Calculated properties

Task: estimate the DFT (r2SCAN) result for the (100) facet of gamma-CuTi-type TiAg (slab thickness = 5.7 Å).
Answer: density of states within about 0.2 eV of the Fermi level 0.990 states/eV per atom